Simulation summary

1. CsFr2H3 (P-3m1): DFT (r2SCAN) K0 9 GPa
2. GaAs5 (Pna21): TASK computed energy difference ΔEg between the smallest direct and fundamental band gaps in TASK 0.00 eV
3. Ta6O (Fddd), (010) surface: DFT (r2SCAN) WF 3.6 eV
4. SnPd3O8 (P21/c): DFT (r2SCAN) lattice thermal conductivity κa at 300 K from r2SCAN BTE calculations 28.81 W/m·K, κph(300 K) parallel to b from the Peierls–Boltzmann equation at the r²SCAN level 27.90 W/m·K, lattice thermal conductivity along the c axis at 300 K (BTE, r2SCAN) 34.37 W/m·K, r2SCAN BTE mean free path Λ50 at 50% thermal conductivity accumulation at 300 K 129.4 nm, direction-averaged phonon thermal conductivity of the isotopically pure crystal at 300 K from the Boltzmann transport equation with r2SCAN 31.22 W/m·K, Γ_4ph/Γ_total of heat-carrying phonons at 300 K (r2SCAN, BTE) 4.2 %
5. Ta7Mo2Ga3 (P42/mmc), (213) surface: DFT (r2SCAN) surface energy 2.2 J/m²
6. MoB2S4 (P63/mmc): r²SCAN+rVV10 magnetic moment per atom 0.0 Bohr magnetons per atom
7. CsIn3F6 (Fm-3m): r²SCAN+rVV10 K0 61 GPa
8. cubic barium dichloride (Fm-3m): r²SCAN+rVV10 mean refractive index change per unit pressure 13.72 10⁻³ per GPa, stress-optical constant C_max 7.10 per TPa, maximum acousto-optic figure of merit M2 for longitudinal waves 6.39 10⁻¹⁵ s³/kg, maximum n⁷p²/(ρv) for Brillouin scattering 154.6 10⁻⁹ m² s/kg